Calculated properties

optB88-vdW on rev-vdW-DF2 geometries predicts that an ordered monolayer of the thiol C12H23F3S (R-SH → RS* + ½ H2, R = 12,12,12-trifluorododecyl) on clean Cu(111) single-crystal surface (remark: not checked against measurements; without the metal adatoms that real thiolates bind; a small difference, which magnifies errors) has a reaction energy per added molecule (on going from 3.04 to 3.64 per nm², negative if favourable) of -2.4 eV and a reaction energy per added molecule (on going from 3.64 to 4.55 per nm², negative if favourable) of -2.6 eV. CCSD(T)//ωB97X-D3(BJ) predicts that the gas-phase silylation WOCl4 + Si2H6 → WO(SiH3)Cl3 + SiH3Cl (remark: not checked against measurements) has a reaction enthalpy at 298 K of -23.3 kJ/mol. PBE0-D3(BJ)//ωB97X-D3(BJ) gives the gas-phase dissociative ionization e⁻ + CHCl → CH + Cl⁺ + 2 e⁻ (remark: a ground state's spin is unsure) a thermochemical threshold energy at 0 K of 17.09 eV. HISS gives F<sub>O</sub> in alpha-quartz silicon dioxide (spin-polarized, total moment 0 μB at charge state +1 and 1 μB at charge state 0) (remark: one charge is never the lowest (negative U); this method missed its lab check) a transition level above valence band (+1/0) of 6.28 eV and a transition level below conduction band (+1/0) of 2.69 eV. detailed balance with unit sticking on rev-vdW-DF2 gives Al(CH<sub>3</sub>)Cl<sub>2</sub> on the Al/Rh-terminated (110) surface of RhAl (remark: this method missed its lab check on binding energies; some starts fell apart, so it may be short-lived) a log10 of the desorption rate constant in s⁻¹ (200 °C) of -1.9, a log10 of the desorption rate constant in s⁻¹ (300 °C) of 1.3 and a log10 of the desorption rate constant in s⁻¹ (400 °C) of 3.5. HISS predicts that an O vacancy in the near-interface region of crystalline monoclinic HfO<sub>2</sub>(001) on amorphous SiO<sub>2</sub> (site bonded to 2 Hf atoms, 0.8 Å on the monoclinic HfO<sub>2</sub> side of interface 2) (remark: one site in one model; one charge is only metastable; the same calculation in HSE06 missed its lab check) has a transition level above valence band of monoclinic HfO2 (-1/-2) of 6.71 eV. PBEsol ΔSCF on r2SCAN+rVV10 geometries predicts that a C atom (in C14H17Ru; bonded to 3 C and Ru; one of 2 alike) of the adsorbed product of the step Ru(EtCp)2 → C14H17Ru* + H* (Ru(EtCp)2 dissociates at a C-H bond of an ethyl's CH3) on Ru(0001) with a quarter monolayer of atomic oxygen adsorbed at hcp hollows in a (2×2) arrangement (coverage = 0.99/nm2) (remark: its lab check passed, but had no case like this; the product may have lower forms; the hole is probably overscreened in this small cell) has a core-level C 1s binding energy (from the Fermi level, calibrated to one measured line) of 284.87 eV. a collision-limit estimate on ωB97M-V//PBE0-D3(BJ) predicts that the gas-phase reaction Ta(OH)2 → Ta(OH) + OH (remark: not checked against measurements; spin-contaminated; a ground state's spin is unsure; spin-orbit coupling is treated only roughly) has a log10 of an upper bound on the high-pressure rate constant in s⁻¹ (200 °C) of -44.1, a log10 of an upper bound on the high-pressure rate constant in s⁻¹ (300 °C) of -33.4 and a log10 of an upper bound on the high-pressure rate constant in s⁻¹ (400 °C) of -25.9. HSE06 predicts that the Al<sub>Si</sub>–Fe<sub>i</sub> center in diamond cubic silicon (charge 0, spin 3/2, about Cs symmetry, nucleus: Si with 4 Si at 2.32 to 2.35 Å, 4.82 Å from the atom with the most spin) has a net spin on the atom (in its Voronoi cell) of 0.019 electrons, a net s spin on the atom (in its PAW sphere) of 0.003 electrons and a net p spin on the atom (in its PAW sphere) of 0.010 electrons. harmonic transition-state theory on optB88-vdW//rev-vdW-DF2 gives the reaction Mo(acac)* → Mo* + acac* on Mo(321) (acac: acetylacetonate) (remark: the same calculation in rev-vdW-DF2 missed its lab check on barriers) a log10 of the forward rate constant in s⁻¹ (200 °C) of 9.1, a log10 of the forward rate constant in s⁻¹ (300 °C) of 9.9, a log10 of the forward rate constant in s⁻¹ (400 °C) of 10.4 and a log10 of the backward rate constant in s⁻¹ (300 °C, per site at unit coverages) of 9.8. scalar-relativistic r2SCAN predicts that the isolated neutral K–Tc diatomic system (sign convention: + for a positive Tc end, state: lowest found) has a dipole moment (1.2 Å apart) of 0.85 D, a dipole moment (1.3 Å apart) of 0.66 D, a dipole moment (1.4 Å apart) of 0.12 D, a dipole moment (1.5 Å apart) of -0.54 D, a dipole moment (1.6 Å apart) of -1.23 D and a dipole moment (1.8 Å apart) of -2.72 D. LAK on r2SCAN geometries predicts that an O atom (bonded to 1 In, 2 Ga and 1 Zn; 3.40 Å from the defect) at interstitial H (charge -1; as a hydroxyl; nearest metals Ga at 2.4 Å, Zn at 2.4 Å, Ga at 2.6 Å, In at 2.8 Å and Zn at 2.9 Å) in non-crystalline In–Ga–Zn oxide with [In]:[Ga]:[Zn] = 2:2:1 (remark: such values missed their lab check; a learned potential made the glass; it may ionize in a larger cell; metals trap two of the electrons, and in HSE06 such forms are almost never as stable as charge +1) has a quadrupole coupling C_Q of ¹⁷O of -3.00 MHz. transition-state theory with Eckart tunneling on r2SCAN-D4//ωB97X-D3(BJ) predicts that the gas-phase reaction SiCl(CH3)3 + cyclo[NHSiH2NHSiH2] → Si(CH3)3(cyclo[NSiH2NHSiH2]) + HCl (second reactant: a molecular model of a silazane ring of two Si; surface modeled: silicon nitride) (remark: not checked against measurements; a structure keeps a stray imaginary mode) has a log10 of the rate constant in cm³ molecule⁻¹ s⁻¹ (100 °C, high-pressure limit) of -31.0, a log10 of the rate constant in cm³ molecule⁻¹ s⁻¹ (200 °C, high-pressure limit) of -27.7, a log10 of the rate constant in cm³ molecule⁻¹ s⁻¹ (300 °C, high-pressure limit) of -25.6 and a log10 of the rate constant in cm³ molecule⁻¹ s⁻¹ (400 °C, high-pressure limit) of -24.0. PBEsol gives W<sub>2</sub>N with an amorphous structure (rapidly cooled from the liquid state) (remark: a learned potential made the glass) a density of 16.3 g/cm³ and a volume change from the I41/amd crystal with as many atoms (uncertain by 0.5 points or more) of 9.1 %. r2SCAN predicts that CaCu5-type SrPt<sub>5</sub> (after r2SCAN structural relaxation) has a ballistic conductance per area (across the (0001) plane) of 0.662 ×10¹⁵ S/m², a ballistic conductance per area (across the (10-10) plane) of 0.483 ×10¹⁵ S/m², a ballistic conductance per area (across the (11-20) plane) of 0.492 ×10¹⁵ S/m² and a ballistic conductance per area (across the (10-11) plane) of 0.650 ×10¹⁵ S/m². rev-vdW-DF2 predicts that the reaction Co(EtCp)2* → Co(EtCp)* + (EtCp)* on Al/Co-terminated CoAl(110) (remark: this method missed its lab check; DFT didn't follow the whole path) has an activation barrier from the adsorbed reactant of 1.16 eV and an energy of the transition state relative to the gas-phase reactant of -0.57 eV. r2SCAN predicts that an O atom (bonded to 2 In and 2 Zn at 1.90 to 2.19 Å) in amorphous indium-zinc oxide (1:3 In:Zn) (quenched, defect-free, sample ID 2) (remark: such values missed their lab check; a learned potential made the glass) has a quadrupole coupling C_Q of ¹⁷O of 2.54 MHz and a field-gradient asymmetry η of 0.65. detailed balance with unit sticking on rev-vdW-DF2 gives CH<sub>3</sub>CH<sub>2</sub>I(ads) on Ir(111) (remark: this method missed its lab check on binding energies) a log10 of the desorption rate constant in s⁻¹ (200 °C) of 4.3, a log10 of the desorption rate constant in s⁻¹ (300 °C) of 6.4 and a log10 of the desorption rate constant in s⁻¹ (400 °C) of 7.8. PBEsol predicts that interstitial boron in a monoclinic HfO<sub>2</sub>(001) stack between Ti<sub>3</sub>AlC(001) electrodes (site: outer electrode plane at interface 1, sheet concentration: 7.5×10¹³/cm²) (remark: one site in one model; not checked against measurements) has a formation energy at the electrode's Fermi level (against α-rhombohedral B) of -0.95 eV. DD-r2SCAN gives C<sub>O</sub> in monoclinic gallium(III) oxide (oxygen site having 3 gallium neighbours, mean distance 1.91 Å, excess of spin-up over spin-down worth 0 μB at charge +2 and 1 μB at charge +1, charge +1 relaxed to a metastable form) (remark: one charge is never the lowest (negative U)) a transition level above valence band (+2/+1) of 3.43 eV and a transition level below conduction band (+2/+1) of 2.11 eV. CCSD(T)//ωB97X-D3(BJ) gives gaseous VMe (name: methylvanadium) (remark: not checked against measurements; a structure keeps a stray imaginary mode) an adiabatic ionization energy of 6.74 eV. r2SCAN+rVV10 gives ZrO<sub>2</sub> with the monoclinic P21/c structure and dual cation substitution by In (12.5%) and Nb (12.5%) (cell and ions relaxed to zero stress, single Zr<sub>24</sub>In<sub>4</sub>Nb<sub>4</sub>O<sub>64</sub> SQS cell) an effective coordination number of In of 6.5, a mean bond length of In of 2.187 Å, an effective coordination number of Zr of 6.7, a mean bond length of Zr of 2.140 Å, an effective coordination number of Nb of 6.4 and a mean bond length of Nb of 2.040 Å. r2SCAN predicts that a Zn atom (bonded to 4 O; 3.27 Å from the defect) at an O vacancy holding two H (charge 0; as two H on metals; the missing O was bonded to 3 In and 1 Ga; nearest metals Ga at 1.8 Å, In at 2.3 Å, In at 2.7 Å, In at 2.7 Å and In at 3.4 Å) in non-crystalline In–Ga–Zn oxide with [In]:[Ga]:[Zn] = 3:1:1 (remark: such values missed their lab check; a learned potential made the glass) has a quadrupole coupling C_Q of ⁶⁷Zn of 29.2 MHz and a field-gradient asymmetry η of 0.08. r2SCAN gives O<sub>i</sub> in cobalt monosilicide (CoSi) (space group P2<sub>1</sub>3) (in equilibrium with H<sub>2</sub>O and H<sub>2</sub> at 1 bar each, compound phases excluded) (remark: not checked against measurements) a log10 of the solubility in O atoms per host atom (100 °C) of -50.2, a log10 of the solubility in O atoms per host atom (400 °C) of -28.8 and a log10 of the solubility in O atoms per host atom (800 °C) of -18.8. r2SCAN-D4//ωB97X-D3(BJ) gives the gas-phase dissociative ionization e⁻ + Ni(EtCp)H → NiH⁺ + EtCp + 2 e⁻ (remark: not checked against measurements) a thermochemical threshold energy at 0 K of 11.58 eV. ωB97M-V/SMD//B3LYP-D4 with 12 explicit outer waters predicts that [Ni(NO<sub>3</sub>)<sub>2</sub>(H<sub>2</sub>O)<sub>4</sub>] in water (octahedral, triplet, ligand bound by 2 O; ligand, in any protonation state: nitrate) has a total intrinsic atomic orbital charge on the outer waters of 0.23 e. a collision-limit estimate on PBE0-D3(BJ) predicts that the gas-phase reaction SiH3(OiPr) → SiH3 + OiPr (remark: not checked against measurements) has a log10 of an upper bound on the high-pressure rate constant in s⁻¹ (200 °C) of -29.9, a log10 of an upper bound on the high-pressure rate constant in s⁻¹ (300 °C) of -21.5 and a log10 of an upper bound on the high-pressure rate constant in s⁻¹ (400 °C) of -15.6. rev-vdW-DF2 predicts that the reaction Al(CH3)ClF* → Al(CH3)F* + Cl* on Al-terminated Al3Ta(110) (remark: this method puts whole depositions too far uphill) has a reaction energy (each species adsorbed separately) of 0.50 eV. r2SCAN ΔSCF predicts that an O atom (of a hydroxyl; neighbours Zn at 2.00 Å (which has 4 O), In at 2.10 Å (5 O), Zn at 2.47 Å (4 O); H at 0.978 Å; 0.98 Å from the defect) at interstitial H (charge -1; as a hydroxyl; nearest metals In at 2.4 Å, In at 2.5 Å, Ga at 2.6 Å, Zn at 2.7 Å and Zn at 2.8 Å) in non-crystalline In–Ga–Zn oxide with [In]:[Ga]:[Zn] = 3:1:2 (remark: a learned potential made the glass; metals trap two of the electrons, and in HSE06 such forms are almost never as stable as charge +1; without the cell's charged background, about 0.2 eV higher per unit of positive charge) has a core-level O 1s binding-energy shift (relative to its element's mean in the defect-free film) of 0.79 eV. RPBE on rescaled r2SCAN geometries gives He<sub>i</sub> in ruthenium aluminide (RuAl) (space group Pm-3m) (at 1 bar He, assuming no compound formation) (remark: not checked against measurements) a log10 of the solubility in He atoms per host atom (100 °C) of -70.1, a log10 of the solubility in He atoms per host atom (400 °C) of -41.6 and a log10 of the solubility in He atoms per host atom (800 °C) of -28.3. PBEsol on HSE06 geometries predicts that the P<sub>Si</sub>–H<sub>i</sub> center in zinc-blende SiGe (space group F-43m) (an ordered alloy, charge +1, spin 1/2, about C3v symmetry, nucleus: Si with 4 Ge at 2.39 to 2.40 Å, 5.79 Å from the atom with the most spin, mean of 3 alike) (remark: this charge is never the stable one; the isotropic part lacks core polarization) has an isotropic ²⁹Si hyperfine coupling a of -21.4 MHz and an axial ²⁹Si hyperfine coupling b (A∥ = a + 2b) of -2.08 MHz. RPBE//r2SCAN+rVV10 predicts that the etch step *NbBr + *Br → NbBr2(g) (the Nb is an adatom, and takes Br from the terrace) on Br-covered Nb(110) (0.8 Br atoms per nm² on the terrace) (surface unit cell of 1.23 nm²) (remark: not checked against measurements) has a reverse barrier (from the adsorbed products) of 0.27 eV.